Task: estimate the DFT-PBEsol result for ScInGa$_2$B$_4$N$_8$ [C2].
Answer: avg. distance from In to its 4 NNs 2.104 Å and avg. distance from Sc to its 4 NNs 2.064 Å

Q: What does DFT (LDA) give for a (100)-oriented film of SnO$_2$ (about 7 Å thick)?
A: The electron affinity (EA) is 6.84 eV.

Q: What does DFT-PBE give for Zr$_2$TiSiO$_8$ [I$\bar{4}$m2]?
A: The elastic Debye temperature θ$_D$ is 583.4 K.

Task: estimate the DFT-r2SCAN result for a (101)-oriented surface of CuO [P4$_2$/mmc] (7.6 Å film).
Answer: surface energy σ 0.83 J m-2